TbMoB4 (space group No. 55); DFT-r2SCAN (remark: 4f levels left out); energy above the convex hull: 0.0 meV atom⁻¹; ρ: 7.76 g cm⁻³
Zr2Co2Zn (space group No. 127); DFT-r2SCAN; Zr-site Vzz: 6.05 ×10²¹ V/m²; EFG asymmetry parameter η at the Zr site: 0.50; magnitude of the Zr quadrupole coupling constant: 25.7 MHz; highest NQR transition frequency for Zr: 7.40 MHz; Co-site Vzz: -2.97 ×10²¹ V/m²; EFG asymmetry parameter η at the Co site: 0.87
C12H16Cl2CuN4O2 (space group No. 2); r2SCAN+rVV10; energy separation to the next valence band of the same spin: 0.18 eV
MnPtGe (space group No. 187); DFT-r2SCAN; density of states at the Fermi level with spin-orbit coupling: 0.32 per eV per atom